Computed values

sublimation 1/2 Cd2(C7H14NS2)4(s) → CdC14H28N2S4(g) (C7H14NS2 has SMILES CC(C)N(C(=S)[S-])C(C)C), molecular crystal, SG P21/c, 2 f.u./primitive cell by r²SCAN+rVV10//rev-vdW-DF2 (remark: the same calculation in rev-vdW-DF2 missed its lab check on differences between like compounds) → static sublimation energy without vibrational contributions 188.2 kJ mol⁻¹, Δ_subH at 298 K 184.9 kJ mol⁻¹